{"compound": "surface-hydroxylated m-HfO2(-111) (2.3 OH_t and 2.3 OH_br per nm²)", "system": "surface O atom (bonded to 2 H and Hf; donating an H bond to O; 0.1 Å above the adsorbate-free surface's top heavy atom) beside intact adsorbed HfBr4, coverage 0.76 per nm²", "method": "r²SCAN+rVV10", "remark": "at best metastable, as a reacted form is lower; a bond of the surface opens", "minimum O–H bond length [Å]": 0.96, "longest O-H bond distance [Å]": 0.99, "bond length d(O-Hf) [Å]": 2.26, "H···O distance of the donated hydrogen bond [Å]": 1.75}